1. fluorinated anatase TiO2(101), with 5.2 terminal F and 5.2 bridging F per nm², surface Ti atom (bonded to 4 O and F, and to I of the adsorbate; 1.7 Å below the adsorbate-free surface's top heavy atom) beside reacted SiH2I2 (split into FH2ISi (with F from the slab, with no bond to the surface) and I (on Ti)), coverage 0.86 per nm²: r2SCAN ΔSCF on r2SCAN+rVV10 geometries (remark: its lab check passed, but had no case like this; other products may be lower; less sure, as electrons probably drifted into a level that the hole pulls down; less sure for a transition metal in a compound) E_B(Ti 2p3/2) − E_B(substrate Ti 2p3/2) -0.44 eV, final-state term of ΔE_B(Ti 2p3/2) relative to the substrate peak -0.19 eV